{"compound": "Ba3Zn2P4", "space_group": "C2/m, no. 12", "method": "GGA-PBEsol", "theoretical bandgap energy [eV]": 0.0}
{"compound": "ordered Rb0.5K0.5C(010) surface", "space_group": "Pnma, no. 62", "system": "film thickness 8.6 Å", "method": "SCAN+rVV10", "ionization potential [eV]": 3.7}
{"compound": "SrO2(010) surface", "space_group": "C2/c, no. 15", "system": "film thickness 3.8 Å", "method": "r²SCAN", "ionization potential [eV]": 4.7}
{"compound": "TaCo2B4", "space_group": "Immm", "system": "(001) surface, 18.5 Å film", "method": "GGA-PBEsol", "specific surface energy [J m⁻²]": 2.9}
{"compound": "RbLiZnO2(100) surface", "space_group": "I-4m2, no. 119", "system": "film thickness 7.0 Å", "method": "mBEEF", "remark": "doubtful: it includes the strain energy of another functional's geometry", "specific surface energy [J m⁻²]": 0.6}
{"compound": "Pt2PdF9", "space_group": "P321", "system": "neutral Pt interstitial, 36-atom cell, from the pure elements", "method": "HSE", "remark": "doubtful: it includes the strain energy of another functional's geometry", "ΔE_f [eV]": 0.5}
{"compound": "Zn2ZrTi3O10", "space_group": "Cm, no. 8", "method": "rigid-ion Morse (force field)", "mean atomic volume [Å3/atom]": 12}
{"compound": "Nb6WIr", "space_group": "Amm2", "system": "V substituting for Nb (site 1 of 4), 1 in 24", "method": "r2SCAN+SOC", "density of states within about 0.4 eV of the Fermi energy [states/eV per atom]": 0.703}
{"compound": "Sc4AgZn2Al(10-10) surface", "space_group": "R-3m, no. 166", "system": "film thickness 6.8 Å", "method": "r²SCAN", "work function φ [eV]": 3.5}
{"compound": "SiBiTe3", "space_group": "P-31m, no. 162", "method": "r2SCAN+rVV10", "formation enthalpy [eV per atom]": -0.2}
{"compound": "Sc2InN3", "space_group": "Pmmm, no. 47", "system": "zinc incorporated on the indium sublattice, 1 out of 4", "method": "HSE", "remark": "doubtful: it includes the strain energy of another functional's geometry", "ΔE_sub [eV]": 1.3}
{"compound": "Pd8AuZn2", "space_group": "Immm", "system": "Al substituting for Zn, 1 in 6", "method": "GGA-PBEsol", "ΔE_sub [eV]": -1.5}